Al2In3ScN6 (Cm) by BLYP → hole eff. mass (directional harmonic avg.) 1.209 m0
forsterite (Mg2SiO4) (Pnma), -4.5% uniaxial strain along [100] by GGA-PBEsol → hole eff. mass (directional harmonic avg.) 1.944 m0, strain energy E_s 11.95 meV/atom, uniaxial stress σ (positive in tension) -7.960 GPa
Ti2PbBaO6 (P4/mmm) by WC (remark: doubtful) → hole eff. mass (directional harmonic avg.) 1.496 m0
NbTaLi8K2O10 (P1), +1.6% isotropic strain within the (010) plane by r²SCAN → hole eff. mass (directional harmonic avg.) 2.391 m0
Nb2ZnLi2O7 (I4/mmm) by r2SCAN+rVV10 (remark: doubtful) → hole eff. mass (directional harmonic avg.) 2.128 m0
AgCs2SbCl6 double perovskite (Fm-3m), -1% isotropic strain within the (110) plane by GGA-PBEsol → hole eff. mass (directional harmonic avg.) 0.345 m0, strain energy E_s 0.899 meV/atom, average in-plane stress (σ_xx + σ_yy)/2 (tensile > 0) -0.439 GPa
Mg2Cd3Zn3O8 (P3m1), +1.2% uniaxial strain along [0001] by LDA → hole eff. mass (directional harmonic avg.) 0.657 m0, strain energy E_s 0.651 meV/atom, uniaxial stress σ (positive in tension) 1.363 GPa
AlGa2As3 (Cm) by AM05 → hole eff. mass (directional harmonic avg.) 0.132 m0
AgLiCO3 (Pm) by GGA-PBE → hole eff. mass (directional harmonic avg.) 1.162 m0
alpha-LiBO2, -0.5% isotropic strain within the (001) plane by GGA-PBEsol (remark: doubtful) → hole eff. mass (directional harmonic avg.) 2.099 m0
Ti2CaSrO6 (P4/mmm), at the lattice parameters of SrCaHf2O6 by rSCAN (remark: doubtful) → hole eff. mass (directional harmonic avg.) 1.312 m0
TaVO4 (Cmc2_1) by PBE+U (remark: doubtful) → hole eff. mass (directional harmonic avg.) 3.863 m0
ordered Hf0.25Ti0.75O2 (C2/m), +3% axial strain along [010] at fixed cross-section by GFN1-xTB (tight binding) → hole eff. mass (directional harmonic avg.) 0.810 m0, strain energy E_s 7.613 meV/atom, uniaxial stress σ (positive in tension) 7.962 GPa
CaSr2F6 (Immm) by r²SCAN (remark: doubtful) → hole eff. mass (directional harmonic avg.) 2.472 m0
KLi6BiO6 (R-3m), +1% uniaxial strain along [1-100] by GGA-PBEsol → hole eff. mass (directional harmonic avg.) 1.702 m0
SnHfZn2O6 (R3), under +4.5% shear between [0001] and [11-20] by r²SCAN → hole eff. mass (directional harmonic avg.) 2.070 m0